Simulation summary

The (100) facet of zirconia (ZrO2) (C2/m, #12) (19.0 Å film) was studied in DFT (PBEsol), where its IP equals 7.06 eV. Within HSE06@PBE, the (110) surface of CaSO4 (F-43m) (9.0 Å film) is found to have an IP of 8.01 eV. The (010) surface of CsGeBr2Cl (Cm) (8.0 Å film) was studied in BLYP, where its IP equals 5.82 eV. Within DFT (PBEsol), a GaAlO3(11-20) slab (R-3, #148) (7.3 Å film) is found to have an IP of 7.07 eV.